Simulation summary

In4Ga3As7 in P1 | DFT (r2SCAN) | cell length a 4.182 Å | lattice constant b 9.341 Å | lattice constant c 10.26 Å